HSE06 gives Be on Ga's site next to Ti on Ga's site in beta-Ga2O3 (space group C2/m) (charge +1, spin 1/2, on the Ga site with 4 O at a mean 1.84 Å and the Ga site with 6 O at a mean 2.00 Å, about Cs symmetry, nucleus: Ga with 4 O at 1.83 to 1.88 Å, 3.35 Å from the atom with the most spin, mean of 2 alike) (remark: the isotropic part lacks core polarization) a ⁶⁹Ga isotropic hyperfine coupling of -3.25 MHz and a b(⁶⁹Ga) (axial hf term, A∥ = a + 2b) of 0.42 MHz.
DD-PBE0 on HSE06 geometries gives the B_Ga-Be_Ga complex in α-GaN (charge 0, spin 1/2, about Cs symmetry, nucleus: Ga with 4 N at 1.95 Å, 4.5 Å from the atom with the most spin, mean of 2 alike) (remark: the isotropic part lacks core polarization) a ⁶⁹Ga isotropic hyperfine coupling of -4.82 MHz and a b(⁶⁹Ga) (axial hf term, A∥ = a + 2b) of 0.48 MHz.
HSE06 gives the S_P-V_Ga complex in zinc-blende GaP (space group F-43m, No. 216) (charge 0, spin 1, about C3v symmetry, nucleus: Ga with 4 P at 2.36 to 2.37 Å, 4.63 Å from the atom with the most spin, mean of 3 alike) (remark: the isotropic part lacks core polarization) a ⁶⁹Ga isotropic hyperfine coupling of -5.02 MHz and a b(⁶⁹Ga) (axial hf term, A∥ = a + 2b) of -0.13 MHz.